First-principles data

ilmenite lithium niobate, (10-17) face, O-terminated, with a half-occupied layer of Li, O and Nb2O2 beneath, from the bulk band edges | r²SCAN | conduction band minimum below the vacuum level 3.2 eV [measured: LiNbO3 (R3c): electron affinity 1.5 eV]
Mg2CuO3 (C2/m), (001) face, Mg-terminated, with O beneath, from the bulk band edges | r²SCAN | conduction band minimum below the vacuum level 2.8 eV
TaSrF7 (P21/m), (010) face, F-terminated, with F and SrTaF3 beneath, from the bulk band edges | HSE06 | conduction band minimum below the vacuum level 3.2 eV
TiLaNaO4 (P4/nmm), (001) face, Na-terminated, with O beneath, from the bulk band edges | HSE06 | conduction band minimum below the vacuum level 1.6 eV
potassium hexafluoroarsenate (R-3m), (10-10) face, terminated by F (out of 3 F), with 2 F (out of 3 F) and KAs beneath, from the bulk band edges | r²SCAN | conduction band minimum below the vacuum level 3.7 eV
gadolinium oxychloride (P4/nmm), (001) face, Cl-terminated, with Gd beneath, from the bulk band edges | HSE06 | conduction band minimum below the vacuum level 2.1 eV
CsNiI3 (P63/mmc), (10-10) surface, ending in Cs over I, from the bulk band edges | r²SCAN+U+rVV10 | conduction band minimum below the vacuum level 3.4 eV
TiCu2S3 (C2/m), (20-1) face, S-terminated, with S and Ti beneath, from the bulk band edges | r²SCAN | conduction band minimum below the vacuum level 5.0 eV
rubidium hexafluorouranate(IV) (Cmcm), (021) face, F-terminated, with Rb and 2 F beneath, from the bulk band edges | HSE06 | conduction band minimum below the vacuum level 1.8 eV
monoclinic ruthenium tetraphosphide, (001) face, P-terminated, with Ru beneath, from the bulk band edges | HSE06 | conduction band minimum below the vacuum level 4.1 eV
Bi2CoO7S (Pbcm), (010) face, terminated by a half-occupied layer of O, with Co beneath, from the bulk band edges | HSE06 | conduction band minimum below the vacuum level 3.5 eV
cesium dinitramide (Pca21), (110) face, NO-terminated, with O, a half-occupied layer of N4O2 and Cs beneath, from the bulk band edges | r²SCAN | conduction band minimum below the vacuum level 4.1 eV
orthorhombic barium indate, (110) face, terminated by a half-occupied layer of In, with BaO beneath, from the bulk band edges | r²SCAN | conduction band minimum below the vacuum level 2.5 eV
K2MoO4 (C2/m), (001) surface, ending in 2 O over KMo, from the bulk band edges | HSE06 | conduction band minimum below the vacuum level 2.2 eV
Ga4SrO7 (C2/c), (110) face, GaO-terminated, with O beneath, from the bulk band edges | r²SCAN | conduction band minimum below the vacuum level 3.2 eV
Al2SeO6 (Pnnm), (101) face, O-terminated, with AlO beneath, from the bulk band edges | r²SCAN | conduction band minimum below the vacuum level 4.5 eV